Computed values

- SnCN<sub>2</sub> [#166]: WC calculated minimum direct band gap 1.590 eV
- C<sub>4</sub>H<sub>20</sub>B<sub>4</sub>Cl<sub>2</sub>N<sub>2</sub>O<sub>6</sub> [#2]: r2SCAN+D3(BJ) calculated minimum direct band gap 4.367 eV
- C2H8N6NiS2 [P21/c]: rVV10 calculated minimum direct band gap 1.394 eV
- Sc<sub>2</sub>Ge<sub>2</sub>O<sub>7</sub> [#12], under 9 GPa pressure: DFT-LDA calculated minimum direct band gap 4.413 eV